r2SCAN with HSE06 band edges predicts that a V_Sr center in SrAg2SiS4 (I222) (at the chemical potential limit most favorable to the defect) has a ΔE_f(q = 0) with the Fermi energy at the VBM of -0.04 eV, a ΔE_f(q = -1) with the Fermi energy at the VBM of 0.00 eV and a ΔE_f(q = -2) with the Fermi energy at the VBM of 0.16 eV.
r2SCAN+rVV10 gives Mn at infinite dilution in TlEuS2 (R-3m) (remark: it replaces Eu; with a chemical potential of -5.21 eV for the replaced atom) an E_sol relative to the pure solute element of -2.15 eV.
r2SCAN with HSE06 band edges gives a V_Ca center in CaMgP2O7 (calcium magnesium pyrophosphate) (P-1) (at the chemical potential limit most favorable to the defect) a defect formation enthalpy with the Fermi energy at midgap of -0.28 eV.
r2SCAN predicts that the (001) SrP2 surface (P2_1/c) (terminated by a half-occupied layer of Sr, with P beneath, from the bulk band edges) has a valence band maximum below the vacuum level of 3.73 eV.
r2SCAN gives the (101) Ag2Au3Ga2 surface (C2/m) (Ga-terminated, with AgAu beneath) a displacement of surface gallium atoms away from the middle of the slab of 0.00 Å.
r2SCAN with HSE06 band edges predicts that S vacancy in Cu2CdSiS4 (Pmn21) (site 4b at 0.22 0.84 0.87) has an ε(+2/0) − E_v of 0.32 eV, an E_c − ε(+2/0) of 2.01 eV, an ε(0/-1) − E_v of 1.95 eV, an E_c − ε(0/-1) of 0.39 eV, an ε(-1/-2) − E_v of 2.16 eV and an E_c − ε(-1/-2) of 0.17 eV.
r2SCAN gives the (001) surface of AgPdRhO4 (Imma) (ending in Ag over 2 O, from the bulk band edges) a valence band maximum below the vacuum level of 5.29 eV.
HSE06 predicts that the (101) surface of chalcopyrite ZnGeAs2 (I-42d) (ending in half a plane of As over Zn, As and Ge, from the bulk band edges) has a valence band maximum below the vacuum level of 4.84 eV.
HSE06 predicts that a N_O center in LN-type zinc metastannate has an ε(+1/0) − E_v of 0.79 eV, an E_c − ε(+1/0) of 2.35 eV, an ε(0/-1) − E_v of 2.16 eV and an E_c − ε(0/-1) of 0.99 eV.
r2SCAN predicts that a neutral V_Ni center in Hf6NiGa2 (P-62m) (Ni-rich) has a defect formation energy (no ionic relaxation) of 2.20 eV and a ΔM_tot of 0.0 Bohr magnetons.
r2SCAN+rVV10 with HSE06 band edges gives a F_O center in C9H7NO4Zn (C2/c) (8f site at (0.06, 0.1, 0.57), in equilibrium with the host's decomposition products) a defect formation enthalpy with the Fermi energy at midgap of 1.65 eV.
r2SCAN with HSE06 band edges gives an Al_Li center in ferroelectric LN (at the chemical potential limit most favorable to the defect) (remark: further charges may be stable) a ΔE_f(q = +2) with the Fermi energy at the VBM of -7.63 eV and a ΔE_f(q = +1) with the Fermi energy at the VBM of -3.21 eV.
r2SCAN with HSE06 band edges predicts that Ni on Al's site in Ag2Al2TeS3 (C2) (remark: further charges may be stable) has a no. of unpaired electrons for defect charge 0 of 3 and a no. of unpaired electrons for defect charge -1 of 2.
r2SCAN with HSE06 band edges predicts that a Ca_Cu center in chalcopyrite-type CuPN2 (equilibrated with the crystal's decomposition phases) has a ΔE_f(q = +1) with the Fermi energy at the VBM of 1.43 eV, a ΔE_f(q = 0) with the Fermi energy at the VBM of 4.66 eV and a ΔE_f(q = -1) with the Fermi energy at the VBM of 8.48 eV.
HSE06 predicts that Al on Hf's site next to interstitial H in HfO2 (Pca21) (remark: the host may rearrange around Al_Hf(+1)) has an E_bind (positive = bound) for Fermi level at the host's own trapped hole's level of 0.12 eV.
r2SCAN with HSE06 band edges predicts that a V_Zn center in Ag2CdZn3Ga2S8 (P1) (1a site at (0.49, 0.83, 0.76)) (remark: further charges may be stable) has an ε(-1/-2) − E_v of 1.01 eV and an E_c − ε(-1/-2) of 1.66 eV.
r2SCAN with HSE06 band edges gives a Se_i center in chalcopyrite silver aluminum diselenide (remark: further charges may be stable) a zero-phonon energy for electron capture at a centre of charge +1 of 1.84 eV, a reorganization energy for electron capture by the q = +1 defect of 0.16 eV, an average vibrational quantum for electron capture by a centre of charge +1 of 32 meV, a lower bound on the Huang–Rhys factor S for electron capture in charge state +1 of 5.2, a classical barrier for nonradiative electron capture in the +1 charge state of 4.28 eV and a peak photon energy emitted if electron capture by the +1 charge state is radiative of 1.67 eV.
r2SCAN predicts that the (11-20) La3AgGeS7 surface (P6_3) (terminated by a half-occupied layer of Ag2Ge2S2, with S beneath) has an occupied surface-state energy relative to the VBM of 0.38 eV and an isotropic surface stress f (tensile positive) of 1.1 N/m.
r2SCAN predicts that a single Ge ↔ Si site swap in Cd2GeSiP4 (I-4) (charge: 0) has a formation energy of a close antisite pair of 0.03 eV.
HSE06 gives an O_N-Si_Al pair in 2H-aluminum nitride an ε(+2/0) − E_v of 3.82 eV, an E_c − ε(+2/0) of 1.78 eV, an ε(0/-1) − E_v of 5.57 eV and an E_c − ε(0/-1) of 0.03 eV.
HSE06 gives a Cl_O center in Ca3Al2O6 (tricalcium aluminate) (I4/mmm) (crystallographic site 4e, x/a = 0, y/b = 0, z/c = 0.3) an ε(+1/0) − E_v of 3.12 eV, an E_c − ε(+1/0) of 1.09 eV, an ε(0/-1) − E_v of 3.52 eV and an E_c − ε(0/-1) of 0.69 eV.
r2SCAN with HSE06 band edges predicts that a N_O center in triclinic tungstic oxide (Wyckoff site 2i, x = 0.22, y = 0.03, z = 1.01) has an ε(+1/-1) − E_v of 1.58 eV and an E_c − ε(+1/-1) of 1.39 eV.
r2SCAN+rVV10 gives PbO (Cmcm) an exfoliation energy (E_exf) of 18.5 meV Å⁻², an energy cost per atom of exfoliating a layer of 56 meV atom⁻¹ and an E_exf (lower-energy stacking) of 22.9 meV Å⁻².
r2SCAN predicts that a B_C-P_Si pair in β-silicon carbide has an ε(+1/0) − E_v of -0.03 eV.